First-principles data

r²SCAN+D3(BJ) run on tetragonal Ca₂CuO₂Br₂ (space group #139), nanosheet, number of layers: 1 finished: density of electronic states g(E) within roughly 0.2 eV on either side of the Fermi level = 0.114 states/eV per atom
PW91 run on tetragonal ordered Hf₀.₅Zr₀.₅C (space group #123), (1 1 0) surface, t_film = 9.3 Å finished: density of electronic states g(E) within roughly 0.2 eV on either side of the Fermi level = 0.148 states/eV per atom
GGA-PBEsol run on FeB-type HfSi, (1 0 0) surface, t_film = 13.6 Å finished: density of electronic states g(E) within roughly 0.2 eV on either side of the Fermi level = 0.504 states/eV per atom
GGA-PBEsol run on cubic ordered NiGa₀.₅Al₀.₅ (space group #225), (1 1 0) surface, t_film = 6.1 Å finished: density of electronic states g(E) within roughly 0.2 eV on either side of the Fermi level = 0.531 states/eV per atom
WC run on orthorhombic TiNbSi₂ (space group #65), (0 1 0) surface, t_film = 4.5 Å finished: density of electronic states g(E) within roughly 0.2 eV on either side of the Fermi level = 0.636 states/eV per atom
r²SCAN run on CuO, thin (101)-oriented layer, approx. thickness 8 Å, S instead of the outermost O finished: density of electronic states g(E) within roughly 0.2 eV on either side of the Fermi level = 0.300 states/eV per atom, near-EF spin polarization = -2.53 %, largest single-site spin moment (m_max) = 0.534 Bohr magnetons
r²SCAN run on cubic MnNiAlSi (space group #216), (1 1 0) surface, t_film = 8.0 Å finished: density of electronic states g(E) within roughly 0.2 eV on either side of the Fermi level = 0.619 states/eV per atom, near-EF spin polarization = -29.92 %, largest single-site spin moment (m_max) = 3.568 Bohr magnetons
GGA-PBE run on TaNbC2 (space group P-6m2), (11-20) surface, 7.6 Å film finished: density of electronic states g(E) within roughly 0.2 eV on either side of the Fermi level = 0.397 states/eV per atom
GGA-PBEsol run on Te, (0001) film, about 14 Å thick, with Se for the outermost Te (remark: doubtful: this method may have relaxed the cell to another structure than the given one) finished: density of electronic states g(E) within roughly 0.2 eV on either side of the Fermi level = 0.451 states/eV per atom
GGA-PBEsol run on tetragonal La₂Ni₂In (space group #127), (1 0 0) surface, t_film = 11.3 Å finished: density of electronic states g(E) within roughly 0.2 eV on either side of the Fermi level = 0.776 states/eV per atom
r²SCAN run on monoclinic ordered TiSi₀.₅Ge₁.₅ (space group #5), (1 0 0) surface, t_film = 6.5 Å finished: density of electronic states g(E) within roughly 0.2 eV on either side of the Fermi level = 0.608 states/eV per atom
GGA-PBEsol run on orthorhombic ordered CuIn₀.₅Al₁.₅ (space group #42), (1 1 0) surface, t_film = 4.3 Å (remark: doubtful) finished: density of electronic states g(E) within roughly 0.2 eV on either side of the Fermi level = 0.558 states/eV per atom
GGA-PBE run on orthorhombic Au₃Ag₂ (space group #71), (0 0 1) surface, t_film = 7.2 Å finished: density of electronic states g(E) within roughly 0.2 eV on either side of the Fermi level = 0.270 states/eV per atom
GGA-PBE run on orthorhombic OsPtO₄ (space group #65) finished: density of electronic states g(E) within roughly 0.2 eV on either side of the Fermi level = 0.527 states/eV per atom
PW91 run on tetragonal GePb₂ (space group #119) finished: density of electronic states g(E) within roughly 0.2 eV on either side of the Fermi level = 0.314 states/eV per atom
optB88-vdW run on tetragonal ordered Ti₀.₅Zr₀.₅N (space group #123), (1 1 0) surface, t_film = 11.0 Å finished: density of electronic states g(E) within roughly 0.2 eV on either side of the Fermi level = 0.453 states/eV per atom